the Σ3 (77-5)/(-1 -1 11)[1-10] asymmetric tilt grain boundary in diamond-cubic Si was studied in DFT-r2SCAN (remark: a lower structure may exist; may depend on the cell's size), where its distance from the centre of the largest interstitial void to the nearest atomic nucleus equals 3.12 Å.

Within DFT-r2SCAN, the Σ51 (551)[1-10] symmetric tilt grain boundary in rock-salt MgO (remark: a lower structure may exist) is found to have a distance from the centre of the largest interstitial void to the nearest atomic nucleus of 1.98 Å.

Within DFT-r2SCAN, the Σ29 (423)[11-2] symmetric tilt grain boundary in diamond-cubic Ge (remark: a lower structure may exist; may depend on the cell's size) is found to have a distance from the centre of the largest interstitial void to the nearest atomic nucleus of 2.94 Å.

the asymmetric 21.8° grain boundary (1 -5 3)/(1 -17 5) (Σ21) in bcc W was studied in DFT-r2SCAN, where its largest interstitial site radius, center to nearest nucleus equals 2.22 Å.

the asymmetric 19.1° tilt grain boundary about [0001], (2 -3 1 0)/(1 -1 0 0) in hcp Ru was studied in DFT-r2SCAN, where its largest interstitial site radius, center to nearest nucleus equals 2.06 Å.

Within DFT-r2SCAN, the Σ83 (735)[11-2] symmetric tilt grain boundary in diamond-cubic C is found to have a distance from the centre of the largest interstitial void to the nearest atomic nucleus of 1.84 Å.

Within DFT-r2SCAN, the (103)-oriented twin boundary within monoclinic HfO2 (remark: a lower structure may exist; may depend on the cell's size) is found to have a distance from the centre of the largest interstitial void to the nearest atomic nucleus of 2.41 Å.

the Σ21[-111](541) symmetrical tilt grain boundary in face-centered cubic rhodium was studied in DFT-r2SCAN (remark: a lower structure may exist), where its distance from the centre of the largest interstitial void to the nearest atomic nucleus equals 2.16 Å.

the asymmetric 52.2° grain boundary (5 -11 3)/(-5 -9 7) (Σ31) in CsCl-type RuAl was studied in DFT-r2SCAN (remark: a lower structure may exist; without spin, though a magnetic state lies lower), where its largest interstitial site radius, center to nearest nucleus equals 2.14 Å.

Within DFT-r2SCAN, the WC(33-62) twin GB (WC prototype) is found to have a distance from the centre of the largest interstitial void to the nearest atomic nucleus of 1.93 Å.

the asymmetric 56° grain boundary (5 -1 2)/(2 -1 -1) in FeB-type TiSi was studied in DFT-r2SCAN (remark: a lower structure may exist), where its largest interstitial site radius, center to nearest nucleus equals 2.22 Å.

Within DFT-r2SCAN, the (10-13) twin grain boundary in WC-structure TaN is found to have a distance from the centre of the largest interstitial void to the nearest atomic nucleus of 2.03 Å.

Within DFT-r2SCAN, the asymmetric 35.4° grain boundary (1 -4 1)/(-11 -4 5) (Σ27) in fcc Au is found to have a largest interstitial site radius, center to nearest nucleus of 2.35 Å.

the Li-rich antiphase boundary on (1 0 1) with displacement vector 1/2[1 -1 0] in L12 Al3Li was studied in DFT-r2SCAN, where its largest interstitial site radius, center to nearest nucleus equals 2.00 Å.

Within DFT-r2SCAN, the [1-10] symmetric tilt boundary Σ11(113) in BCC molybdenum is found to have a distance from the centre of the largest interstitial void to the nearest atomic nucleus of 2.22 Å.

the boundary between matrix and twin for (314) twinning in C11b-phase MoSi2 was studied in DFT-r2SCAN, where its distance from the centre of the largest interstitial void to the nearest atomic nucleus equals 2.29 Å.